DFT results

YSc3Pd4 in P4/mmm
functional: r2SCAN
electrons per atom (filled shells, Y 4d): 2.1
band centre from the Fermi level (filled shells, Y 4d): -2.65 eV
electrons per atom (filled shells, Sc 3d): 1.7
band centre from the Fermi level (filled shells, Sc 3d): -2.37 eV
electrons per atom (filled shells, Pd 4d): 9.3
band centre from the Fermi level (filled shells, Pd 4d): -3.63 eV

NiNbGe in I4/mmm, no. 139
functional: r2SCAN
electrons per atom (filled shells, Nb 4d): 4.4
band centre from the Fermi level (filled shells, Nb 4d): -2.60 eV
electrons per atom (filled shells, Ni 3d): 8.8
band centre from the Fermi level (filled shells, Ni 3d): -2.37 eV
electrons per atom (filled shells, Ge 4s): 1.3
band centre from the Fermi level (filled shells, Ge 4s): -9.90 eV

K2CuCr2O8·2H2O in P-1, no. 2
functional: r2SCAN+U
electrons per atom (filled shells, K 3p): 6.0
band centre from the valence band top (filled shells, K 3p): -10.81 eV
electrons per atom (filled shells, Cu 3d): 9.1
band centre from the valence band top (filled shells, Cu 3d): -3.08 eV
electrons per atom (filled shells, Cr 3d): 3.9
band centre from the valence band top (filled shells, Cr 3d): -3.57 eV

Cu5Ni6As in Immm, no. 71
functional: r2SCAN
electrons per atom (filled shells, As 4p): 3.8
band centre from the Fermi level (filled shells, As 4p): -5.72 eV

B1 hafnium mononitride
functional: r2SCAN
electrons per atom (filled shells, Hf 5d): 2.4
band centre from the Fermi level (filled shells, Hf 5d): -4.78 eV
electrons per atom (filled shells, N 2p): 4.1
band centre from the Fermi level (filled shells, N 2p): -5.98 eV

Pt2RuTa in P4/mmm, no. 123
functional: r2SCAN
electrons per atom (filled shells, Ta 5d): 3.8
band centre from the Fermi level (filled shells, Ta 5d): -3.84 eV
electrons per atom (filled shells, Ru 4d): 7.4
band centre from the Fermi level (filled shells, Ru 4d): -2.74 eV
electrons per atom (filled shells, Pt 5d): 8.8
band centre from the Fermi level (filled shells, Pt 5d): -4.43 eV

Al4Co2HfSc in Amm2, no. 38
functional: r2SCAN
electrons per atom (filled shells, Sc 3d): 1.9
band centre from the Fermi level (filled shells, Sc 3d): -1.90 eV
electrons per atom (filled shells, Hf 5d): 3.1
band centre from the Fermi level (filled shells, Hf 5d): -2.30 eV
electrons per atom (filled shells, Co 3d): 8.0
band centre from the Fermi level (filled shells, Co 3d): -1.56 eV

ZnAgF3 in P4/mbm, no. 127
functional: r2SCAN
electrons per atom (filled shells, Ag 4d): 10
band centre from the valence band top (filled shells, Ag 4d): -0.83 eV
electrons per atom (filled shells, Zn 3d): 10
band centre from the valence band top (filled shells, Zn 3d): -4.06 eV
electrons per atom (filled shells, F 2p): 5.8
band centre from the valence band top (filled shells, F 2p): -3.92 eV

BaNaAsS3 in P21/c, no. 14
functional: r2SCAN+rVV10
electrons per atom (filled shells, Ba 5p): 6.0
band centre from the valence band top (filled shells, Ba 5p): -11.89 eV
electrons per atom (filled shells, As 4s): 1.7
band centre from the valence band top (filled shells, As 4s): -10.40 eV
electrons per atom (filled shells, As 4p): 2.8
electrons per atom (filled shells, S 3p): 4.9

InZnAg2 in P4/mmm, no. 123
functional: r2SCAN
electrons per atom (filled shells, In 5p): 2.5
band centre from the Fermi level (filled shells, In 5p): -3.65 eV

ZrCsF5 in P4/mmm, no. 123
functional: r2SCAN
electrons per atom (filled shells, Cs 5p): 6.0
band centre from the valence band top (filled shells, Cs 5p): -3.80 eV
electrons per atom (filled shells, Zr 4d): 1.5
band centre from the valence band top (filled shells, Zr 4d): -2.36 eV
electrons per atom (filled shells, F 2p): 5.6
band centre from the valence band top (filled shells, F 2p): -1.34 eV

GaZn2Y in P63/mmc, no. 194
functional: r2SCAN
electrons per atom (filled shells, Y 4d): 2.6
band centre from the Fermi level (filled shells, Y 4d): -2.67 eV
electrons per atom (filled shells, Zn 3d): 9.9
band centre from the Fermi level (filled shells, Zn 3d): -8.09 eV
electrons per atom (filled shells, Ga 4s): 1.3
band centre from the Fermi level (filled shells, Ga 4s): -7.29 eV

BaCuS2O8 in P-1, no. 2
functional: r2SCAN+U
electrons per atom (filled shells, Ba 5p): 6.0
band centre from the valence band top (filled shells, Ba 5p): -10.48 eV
electrons per atom (filled shells, Cu 3d): 9.1
band centre from the valence band top (filled shells, Cu 3d): -3.13 eV
electrons per atom (filled shells, S 3p): 1.2
band centre from the valence band top (filled shells, S 3p): -6.20 eV

RhZr4 in I4/m, no. 87
functional: r2SCAN
electrons per atom (filled shells, Zr 4d): 3.1
band centre from the Fermi level (filled shells, Zr 4d): -1.64 eV
electrons per atom (filled shells, Rh 4d): 8.3
band centre from the Fermi level (filled shells, Rh 4d): -3.12 eV

AlAu5Ag4 in P4/mmm, no. 123
functional: r2SCAN
electrons per atom (filled shells, Ag 4d): 9.9
band centre from the Fermi level (filled shells, Ag 4d): -4.61 eV
electrons per atom (filled shells, Au 5d): 9.7
band centre from the Fermi level (filled shells, Au 5d): -4.73 eV
electrons per atom (filled shells, Al 3p): 2.5
band centre from the Fermi level (filled shells, Al 3p): -5.17 eV

Pt3NiGe in Pnma, no. 62
functional: r2SCAN
electrons per atom (filled shells, Ge 4p): 2.7
band centre from the Fermi level (filled shells, Ge 4p): -5.45 eV